First-principles data

compound	space group	system	method	remark	result
atomic H adsorbed on Si-terminated MnP-type RhSi(011) (axes b < a < c) precovered with 8.2 I per nm²	-	1.58 nm² cell	rev-vdW-DF2	this method missed its lab check on clean surfaces	formation energy E_f with respect to gaseous H2 -0.22 eV; E_ads − E_ads(clean surface), positive if weaker 0.07 eV
a shorted capacitor of polar (Pca21) Hf0.5Zr0.5O2 (001) between Mo(110) electrodes	-	8 cation planes thick, ordered alloy, bcc Mo strained to fit the film, abrupt single-domain model, polarization counted from cubic fluorite, with 1/2 N added for each outermost cation at its top interface, polarized toward the top interface	RPBE on r2SCAN+rVV10 geometries	not checked against measurements	out-of-plane electric field in the film (negative when opposite to the polarization) 0.8 MV/cm
Al3Sc	Pm-3m	Ga on Sc's site at the antiphase boundary on (111), with a shift of 1/2[1-10], relative to its site in the bulk	r2SCAN (VASP)	not checked against measurements; the reference site may not be converged	segregation energy at a site with 11 aluminum and 1 scandium neighbours, 1.2 Å from the fault centre -0.811 eV; segregation energy at a site with 12 aluminum neighbours, 3.5 Å from the fault centre -0.187 eV; segregation energy at a site with 12 aluminum neighbours, 5.9 Å from the fault centre -0.008 eV; segregation energy at a site with 12 aluminum neighbours, 8.3 Å from the fault centre -0.038 eV
zinc-blende GaAs	F-43m	N on As's site next to Sn on Ga's site, charge 0, spin 1/2, about C3v symmetry, nucleus: Ga with 4 As at 2.45 to 2.47 Å, 5.95 Å from the atom with the most spin, mean of 3 alike	HSE06 hybrid DFT	the isotropic part lacks core polarization	A_iso(⁶⁹Ga) 31.5 MHz; dipolar hyperfine coupling T(⁶⁹Ga) (A∥ = A_iso + 2T) 1.02 MHz